Tl4Hg2Cl3F (C222) was studied in DFT-PBEsol (remark: doubtful: the cell and its end members may not have kept one structure), where its HgTl2F2–HgTl2Cl2 mixing energy (I4/mmm endmembers as reference) equals 25.88 meV/atom.